## LaGe (space group Pnma, No. 62)
r2SCAN results
field gradient Vzz (La): 5.66 ×10²¹ V/m²
field gradient's asymmetry (La): 0.25
quadrupole coupling size (La): 28.2 MHz
highest NQR line (La): 6.00 MHz
field gradient Vzz (Ge): -11.4 ×10²¹ V/m²
field gradient's asymmetry (Ge): 0.41

## V<sub>2</sub>Rh<sub>6</sub>Ir (space group C2/m, No. 12)
r2SCAN results
field gradient Vzz (Ir): -10.2 ×10²¹ V/m²
field gradient's asymmetry (Ir): 0.14

## SrScPt<sub>2</sub>Zn (space group I-4m2, No. 119)
r2SCAN results
field gradient Vzz (Pt): -24.4 ×10²¹ V/m²
field gradient's asymmetry (Pt): 0.93

## Ca<sub>3</sub>AgAu<sub>2</sub> (space group Cmmm, No. 65)
r2SCAN results
field gradient Vzz (Au): -1.52 ×10²¹ V/m²
field gradient's asymmetry (Au): 0.33
quadrupole coupling size (Au): 20.1 MHz
highest NQR line (Au): 10.2 MHz

## AuI (space group Cmme, No. 67)
r2SCAN+rVV10 results
field gradient Vzz (Au): -26.3 ×10²¹ V/m²
field gradient's asymmetry (Au): 0.10
quadrupole coupling size (Au): 347 MHz
highest NQR line (Au): 174 MHz

## TiNbCuAu (space group P4mm, No. 99)
r2SCAN results
field gradient Vzz (Au): -15.5 ×10²¹ V/m²
field gradient's asymmetry (Au): 0.00
quadrupole coupling size (Au): 205 MHz
highest NQR line (Au): 103 MHz

## Ti<sub>6</sub>IrGa<sub>5</sub> (space group Immm, No. 71)
r2SCAN results
field gradient Vzz (Ir): -23.9 ×10²¹ V/m²
field gradient's asymmetry (Ir): 0.24
quadrupole coupling size (Ir): 471 MHz
highest NQR line (Ir): 238 MHz

## Au<sub>2</sub>Zn<sub>3</sub> (space group P-3m1, No. 164)
r2SCAN results
field gradient Vzz (Au): -7.33 ×10²¹ V/m²
field gradient's asymmetry (Au): 0.00
quadrupole coupling size (Au): 97.0 MHz
highest NQR line (Au): 48.5 MHz

## Mg<sub>8</sub>PdAu<sub>2</sub> (space group Immm, No. 71)
r2SCAN results
field gradient Vzz (Au): -4.00 ×10²¹ V/m²
field gradient's asymmetry (Au): 0.88

## ZrRhIrPt (space group Pmmm, No. 47)
r2SCAN results
field gradient Vzz (Ir): -7.52 ×10²¹ V/m²
field gradient's asymmetry (Ir): 0.03
quadrupole coupling size (Ir): 148 MHz
highest NQR line (Ir): 74.2 MHz
field gradient Vzz (Pt): -5.55 ×10²¹ V/m²
field gradient's asymmetry (Pt): 0.99

## PdPtAuZn (space group P4mm, No. 99)
r2SCAN results
field gradient Vzz (Pt): 5.79 ×10²¹ V/m²
field gradient's asymmetry (Pt): 0.00

## NiCo<sub>3</sub>Cr<sub>8</sub>S<sub>16</sub> (space group Pmm2, No. 25)
r2SCAN results
field gradient Vzz (Ni): 6.52 ×10²¹ V/m²
field gradient's asymmetry (Ni): 0.30
quadrupole coupling size (Ni): 25.5 MHz
highest NQR line (Ni): 13.0 MHz

## C<sub>24</sub>H<sub>37</sub>AuCl<sub>4</sub>O<sub>10</sub> (space group P-1, No. 2)
r2SCAN+rVV10 results
field gradient Vzz (Au): 8.28 ×10²¹ V/m²
field gradient's asymmetry (Au): 0.65
quadrupole coupling size (Au): 110 MHz
highest NQR line (Au): 58.5 MHz

## KHgSbBr6 (space group P312)
r2SCAN+rVV10 results
field gradient Vzz (Hg): -0.026 ×10²¹ V/m²
field gradient's asymmetry (Hg): 0.00

## Ni<sub>5</sub>Pt (space group Cm, No. 8)
r2SCAN results
field gradient Vzz (Pt): -9.09 ×10²¹ V/m²
field gradient's asymmetry (Pt): 0.20

## YOsB<sub>2</sub> (space group Pnma, No. 62)
r2SCAN results
field gradient Vzz (Os): 16.6 ×10²¹ V/m²
field gradient's asymmetry (Os): 0.76
quadrupole coupling size (Os): 344 MHz
highest NQR line (Os): 188 MHz

## Mg<sub>8</sub>Pt<sub>2</sub>Ge (space group C2/m, No. 12)
r2SCAN results
field gradient Vzz (Pt): -2.40 ×10²¹ V/m²
field gradient's asymmetry (Pt): 0.93

## Sr2PtCu3 (space group Pmm2)
r2SCAN results
field gradient Vzz (Pt): 17.0 ×10²¹ V/m²
field gradient's asymmetry (Pt): 0.01

## W<sub>5</sub>Ir<sub>6</sub>Pt (space group Immm, No. 71)
r2SCAN results
field gradient Vzz (Pt): -4.66 ×10²¹ V/m²
field gradient's asymmetry (Pt): 0.23

## CsNa<sub>2</sub>Au<sub>3</sub>Sb<sub>2</sub> (space group R-3m, No. 166)
r2SCAN+rVV10 results
field gradient Vzz (Au): -33.5 ×10²¹ V/m²
field gradient's asymmetry (Au): 0.12
quadrupole coupling size (Au): 443 MHz
highest NQR line (Au): 222 MHz

## Ti<sub>6</sub>Co<sub>5</sub>Ir (space group Immm, No. 71)
r2SCAN results
field gradient Vzz (Ir): -3.07 ×10²¹ V/m²
field gradient's asymmetry (Ir): 0.71
quadrupole coupling size (Ir): 60.5 MHz
highest NQR line (Ir): 32.7 MHz

## monoclinic Cl6F2Ir (space group P21/c)
r2SCAN+rVV10 results
field gradient Vzz (Ir): -24.2 ×10²¹ V/m²
field gradient's asymmetry (Ir): 0.62
quadrupole coupling size (Ir): 478 MHz
highest NQR line (Ir): 254 MHz

## CaCoAuP (space group P4/nmm, No. 129)
r2SCAN results
field gradient Vzz (Au): 42.3 ×10²¹ V/m²
field gradient's asymmetry (Au): 0.00
quadrupole coupling size (Au): 560 MHz
highest NQR line (Au): 280 MHz

## BaPbHgO2I2 (space group Cm)
r2SCAN+rVV10 results
field gradient Vzz (Hg): -59.6 ×10²¹ V/m²
field gradient's asymmetry (Hg): 0.16
quadrupole coupling size (Hg): 557 MHz
highest NQR line (Hg): 280 MHz